calcium metagermanate perovskite in Pnma, no. 62 | r²SCAN | Ca-projected mean phonon frequency: 228 cm^-1 | Ge-projected mean phonon frequency: 277 cm^-1 | O-projected mean phonon frequency: 445 cm^-1
Ba2SrB2S6 in C2/m, no. 12 | r2SCAN and r2SCAN+rVV10 | static dielectric constant κ: 12.0
CdInSbSe in R3m | HSE06 with spin–orbit coupling | thermopower S (undoped, T = 300 K): -108 μV/K | thermopower S (undoped, T = 600 K): -68 μV/K | thermopower S (undoped, T = 900 K): -60 μV/K
β-hafnium nitride iodide | r2SCAN with spin–orbit coupling (remark: The undoped crystal's own electrons and holes change the coefficient by 10 μV/K or more up to 10¹⁸ per cm³ at 900 K, and the second set's often at heavier doping and lower temperature too. Those values hang on the gap, and on giving electrons and holes the same relaxation time. r2SCAN usually makes a gap too narrow. HSE06 gives these bands a gap of 1.32 eV) | electrical conductivity per relaxation time σ/τ of the undoped material at 600 K: 0.0025 ×10¹⁸ per Ω m s | electrical conductivity per relaxation time σ/τ of the undoped material at 900 K: 0.061 ×10¹⁸ per Ω m s